First-principles data

Within optB88-vdW, ordered Sc0.5In0.5N [R3m] is found to have a calculated E_gap of 0.93 eV.
Within revM11, Ca2MgAsSb [Cmc21] (at 4 GPa) is found to have a calculated E_gap of 5.85 eV.
Within AK13, Ba2Ag2O3 [C2/m] is found to have a calculated E_gap of 2.81 eV.
AlB2N3 [P3m1] (+0.5% uniaxial strain along [11-20]) was studied in mBJ, where its calculated E_gap equals 4.53 eV.
Within sX-LDA, YSeI [Pmmn] (-1% biaxial strain in the (001) plane) is found to have a calculated E_gap of 2.59 eV.
HgTlInSnI4 [Cm] was studied in hybrid DFT (HSE06), where its calculated E_gap equals 2.14 eV.
Within OFR2, LuBr2I [Cmcm] is found to have a calculated E_gap of 2.61 eV.
nickel cadmium oxide (NiCd3O4) [Pmmm] was studied in HSE12s, where its calculated E_gap equals 1.51 eV.
intermetallic PdPtAgGa [I4/mmm] (-1% biaxial strain in the (001) plane) was studied in r²SCAN+D3(BJ)+SOC, where its calculated E_gap equals 0.00 eV.
thallium copper indium chloride (TlCu2InCl6) [R-3] (at 2 GPa) was studied in evGW0@r²SCAN, where its calculated E_gap equals 3.50 eV.
Within HSE12, CaNiRuGe2 [I-4m2] is found to have a calculated E_gap of 0.00 eV.
Within AM05, La2PtZnSi2 [P-6m2] is found to have a calculated E_gap of 0.00 eV.
Within DFT (PBEsol), K2PbSSe [P21/m] is found to have a calculated E_gap of 1.18 eV.
Within M08-HX, CdZn3SeTe3 [Amm2] (+0.5% biaxial strain in the (010) plane) is found to have a calculated E_gap of 4.20 eV.
Within PBEsol+DMFT, intermetallic NiHf [P21/m] is found to have a calculated E_gap of 0.00 eV.
Within PBEsol+DMFT, zirconium titanium platinum silicide (ZrTiPt2Si2) [P-4m2] is found to have a calculated E_gap of 0.99 eV.